* H_i in amorphous InGaZnO₄, 168-atom sample no. 3, Fermi level at the conduction band minimum, against ½H2: HSE06 (remark: a learned potential made the glass; the activation energy is too high, to judge by measurements) lowest formation energy plus long-range migration barrier (charge +1) 0.30 eV